Simulation summary

1. Cu (110), bare, butanethiol adsorbed, slab cell with a surface area of 1.08 nm²: r2SCAN+rVV10 shortest S–Cu distance between the molecule and the surface (S in the molecule, Cu in the surface) 2.25 Å, net charge of the adsorbed molecule by Bader charge analysis -0.01 e